First-principles data

1. amorphous In-Ga oxide (In:Ga = 1:5), O atom (neighbours Ga at 1.93 Å (which has 4 O), Ga at 1.96 Å (4 O), Ga at 2.00 Å (5 O); 1.98 Å from the defect) at an O vacancy (charge +2; the missing O was bonded to 3 Ga; nearest metals Ga at 1.8 Å, Ga at 2.0 Å, Ga at 2.3 Å, Ga at 2.5 Å and Ga at 3.2 Å), 1 eV broadening, energy scale calibrated to ZnO's measured peak: r2SCAN with a full core hole (remark: such values missed their lab check; a learned potential made the glass; includes a lasting rearrangement of the glass) O K-edge XANES onset energy at σ = 0.25 Mb 532.58 eV, E_centroid (O K-edge XAS, 528–548 eV) 538.39 eV, O K-edge NEXAFS peak position (1st of 2) 534.0 eV, position of the 2nd of 2 oxygen K-edge absorption peaks 538.0 eV
2. amorphous InGaZnO4 generated with a cooling rate of 270 K/ps, O atom (neighbours Ga at 1.86 Å (which has 4 O), Zn at 1.96 Å (5 O), In at 2.22 Å (6 O), In at 2.30 Å (5 O); 1.55 Å from the defect) at an O vacancy (charge +2; the missing O was bonded to 3 In and 1 Zn; nearest metals In at 1.8 Å, Zn at 2.2 Å, In at 2.4 Å, In at 2.6 Å and Zn at 3.3 Å), spectral broadening 1 eV, measured ZnO peak used as the energy calibration standard: r2SCAN with half a core hole (remark: such values missed their lab check; a learned potential made the glass; includes a lasting rearrangement of the glass) O K-edge XANES onset energy at σ = 0.25 Mb 532.06 eV, E_centroid (O K-edge XAS, 528–548 eV) 538.78 eV, O K-edge NEXAFS peak position (1st of 2) 534.8 eV, position of the 2nd of 2 oxygen K-edge absorption peaks 543.1 eV
3. amorphous InGaO_x (In/Ga = 1/2), O atom (neighbours Ga at 1.95 Å (which has 5 O), In at 2.10 Å (6 O), In at 2.11 Å (6 O); 3.62 Å from the defect) at an O vacancy (charge 0; the missing O was bonded to 2 In and 1 Ga; nearest metals Ga at 1.6 Å, In at 1.9 Å, In at 2.4 Å, Ga at 3.0 Å and Ga at 3.4 Å), spectral broadening 1 eV, measured ZnO peak used as the energy calibration standard: r2SCAN with half a core hole (remark: such values missed their lab check; a learned potential made the glass) O K-edge XANES onset energy at σ = 0.25 Mb 531.44 eV, E_centroid (O K-edge XAS, 528–548 eV) 538.59 eV, O K-edge NEXAFS peak position (1st of 3) 533.5 eV, position of the 2nd of 3 oxygen K-edge absorption peaks 537.8 eV, position of the 3rd of 3 oxygen K-edge X-ray absorption peaks 540.2 eV
4. amorphous In-Ga-Zn oxide (In:Ga:Zn = 2:1:3), O atom (neighbours Ga at 1.86 Å (which has 4 O), Ga at 1.96 Å (5 O), In at 2.24 Å (6 O), Ga at 2.33 Å (5 O)), defect-free, quenched sample 1, 1 eV broadening, energy scale calibrated to ZnO's measured peak: r2SCAN with a full core hole (remark: such values missed their lab check; a learned potential made the glass) O K-edge XANES onset energy at σ = 0.25 Mb 532.52 eV, E_centroid (O K-edge XAS, 528–548 eV) 538.44 eV, O K-edge NEXAFS peak position (1st of 2) 534.4 eV, position of the 2nd of 2 oxygen K-edge absorption peaks 540.4 eV